DFT results

At the DFT (r2SCAN) level, Ru-substituting Ti at the [001] symmetric tilt Σ5 (310) grain boundary in CsCl-type RuAl (solute on the Ru site 1.2 Å away from the interface plane, boundary area of 0.84 nm² per solute atom) (remark: not checked against measurements) shows a segregation energy from a substitutional site in bulk RuAl (negative if bound) of 0.25 eV. At the RPBE level, S_Ru substitutional defect at the coincidence-site interface of RuAl(110) and TiN(111) with Ti termination of TiN (Γ = 1/1.64 atoms/nm², 13:21 interface supercell, twisted by 11.3°, TiN lattice strained 1.7% and -1.2%) (remark: not checked against measurements; an idealized interface, with no sites tried inside the TiN) shows a segregation energy from a substitutional site in bulk RuAl (negative if bound) (most stable site) of -1.36 eV. At the DFT-PBEsol level, P substituting for Ru at the coincidence interface of RuAl(110) with Ta-terminated WC-type TaN(0001) (one solute atom per 1.51 nm², matched at 6:10 surface cells, rotated by 24.7°, TaN strained by 1.6% and -0.5%) (remark: not checked against measurements; an idealized interface, with no sites tried inside the TaN; a lower, rearranged form isn't counted) shows a segregation energy from a substitutional site in bulk RuAl (negative if bound) (most stable site) of -1.04 eV.